Calculated properties

KBiHf2O6 (space group P4mm) was studied in r2SCAN, where its atomic volume equals 14.3 A^3/atom.
Within PBEsol, Ca2MgS3 (space group P-3m1, #164) is found to have a lowest q = 0 optical phonon frequency ν_opt (minus sign if imaginary) of 128.1 cm⁻¹, a direction-averaged optical dielectric constant of 5.366, an average linear CTE at room temperature of 14.15 10⁻⁶/K, a linear thermal expansion coefficient perpendicular to the c axis at room temperature of 14.28 10⁻⁶/K, a linear thermal expansion coefficient parallel to the c axis at room temperature of 13.89 10⁻⁶/K and an overall Grueneisen parameter (T = 300 K) of 1.536.
TiRh (space group P2/m, #10) was studied in r2SCAN (remark: without LO-TO splitting), where its maximum zone-center phonon frequency (no LO-TO splitting) equals 280 cm⁻¹.
Within MVS, PbZnTe2 (space group P3m1) is found to have a calculated energy gap of 0.90 eV.
Ta3W2Mo (space group P2/m) was studied in PET-OMat-S (machine-learned potential), where its lowest q = 0 optical phonon frequency ν_opt (minus sign if imaginary) equals 94.06 cm⁻¹.
Within r2SCAN, PdAg5 (space group Cmmm, #65) is found to have an atomic volume of 16.8 A^3/atom.
Sr2FeO2F2 (space group I4/mmm) (-3.6% uniaxial strain along [110], other dimensions held) was studied in optB88-vdW, where its calculated energy gap equals 0.00 eV.
PdSnIn2 (space group Cmmm, #65) was studied in optB88-vdW, where its mean density of states in a window of roughly ±0.2 eV centred on E_F equals 0.532 states/eV per atom and its mean carrier speed at the Fermi energy equals 7.567 10⁵ m/s.
Within PBEsol, tetragonal MnN (uniaxial strain ∥ [110]: +1.5%) is found to have a mean density of states in a window of roughly ±0.4 eV centred on E_F of 0.525 states/eV per atom, a max. Γ phonon freq. (computed cell) of 521.8 cm⁻¹, a maximum atom-resolved spin moment of 2.784 μ_B, a strain-induced change in total energy of 2.114 meV per atom and a uniaxial stress σ (positive in tension) of 5.022 GPa. Experimentally, unstrained MnN (θ, tetragonally distorted rocksalt, I4/mmm) has an ordered moment of 3.3 μB (for Mn, 298 K, neutron powder diffraction).
Within HISS, Zr3Pt2RuZn3 (space group P-62m, #189) is found to have a calculated energy gap of 0.00 eV.
Within r2SCAN, Cd2ZrN2 (space group P-3m1, #164) is found to have a heat of formation of -0.67 eV atom⁻¹.
TaNi5 (space group F-43m, #216) (+2.4% uniaxial deformation along [111], cell otherwise fixed) was studied in PET-MAD-S 1.6 (machine-learned potential) (remark: without LO-TO splitting), where its maximum zone-center phonon frequency (no LO-TO splitting) equals 438 cm⁻¹.